Calculated properties

Within r2SCAN+rVV10, ZnMn2SiS5 in C222 is found to have a V/N of 20.8 Å³/atom.

Co6W6Si in R-3m was studied in DFT-r2SCAN, where its V/N equals 12.6 Å³/atom.

LiCo2Rh in C2/m was studied in DFT-r2SCAN, where its V/N equals 12.0 Å³/atom.

NaHg6InSi4O4F24 in C2 was studied in HSEsol, where its V/N equals 11.9 Å³/atom.